Calculated properties

1. YScGa(100) surface [Pnma], 7.6 Å thick layer: PBEsol specific surface energy 1.45 J m-2
2. HMnCl3, Cu substituting for Mn in a sheet, 1 out of 6: HSE06 (remark: not the ground state; doubtful) calculated largest gap near E_F 2.671 eV, calculated occupied-unoccupied gap 1.950 eV, total spin moment m_s of the cell 24 μ_B, largest on-site spin moment 4.580 μ_B
3. BaIn4Ga3 [P4/mmm], neutral vacancy on the In sublattice, supercell size: 32 atoms: HSE06 D(E) averaged from about 0.4 eV below to about 0.4 eV above E_F 0.276 states/eV per atom
4. Ir2CoAl4(0001) surface [R-3m], 13.3 Å thick layer: optB86b-vdW work function 4.56 eV
5. RhCu2In(100) surface [I-4m2], 5.8 Å thick layer: r2SCAN mean NN distance 2.589 Å, distance between the top and bottom atomic planes of the slab 4.352 Å, minimum distance between any two atoms 2.515 Å
6. SrNi2P2(100) surface [I4/mmm], 3.9 Å thick layer: HISS calculated energy band gap 0.66 eV [experiment: bulk SrNi2P2 (phase not stated): band gap 0 eV (a metal, no gap)]
7. Hf4RhIn [P4/mmm]: r2SCAN length of lattice vector a 3.243 Å, c-axis length 11.57 Å, theoretical density 12.71 g/cc, mean NN distance 2.952 Å, minimum distance between any two atoms 2.820 Å
8. Zr5Ru [C2/m]: TM D(E) averaged from about 0.2 eV below to about 0.2 eV above E_F 1.219 states/eV per atom
9. BaCoSi2, (100) thin film, thickness t ≈ 10 Å (ordered-cell indices), Sr substitution at the outermost Ba sites: AM05 work function 3.02 eV
10. BaAg2SnS3Se [P1], P substituting for Se, 1 out of 4: SevenNet-0 (machine-learned potential) substitution energy 1.20 eV
11. ordered AgCl0.5I0.25Br0.25 [I-4]: optPBE-vdW V/N 30.8 Å³ per atom
12. TiMn2O6(10-10) surface [P-31m], 16.5 Å thick layer: PBEsol (remark: not the ground state) work function 5.44 eV